Computed values

Sr2RhCuAl4 (space group #38); r2SCAN; bulk modulus B: 57 GPa